With r²SCAN+rVV10, we obtain for Ru4Pd5 (space group I4/mmm, No. 139) an electronic density of states near the Fermi level (within about 0.2 eV) of 1.334 states/eV per atom.

Calculations on InGa2BSb4 (space group R3m, No. 160) (under 4 GPa pressure) with PBEsol yield a computed band gap of 0.00 eV.